[HSE06-D3(BJ)//r²SCAN+rVV10] otherwise hydrogen-covered silicon (001)-(2×1) surface, reaction PH3(g) → PH2* + H* (dissociative adsorption) at the two atoms of one dimer (bare Si and bare Si), surface supercell of 2.36 nm² (remark: not checked against measurements): precursor-state adsorption energy before reaction (negative = bound) = -1.23 eV, reaction energy ΔE, separated reactants → product = -2.55 eV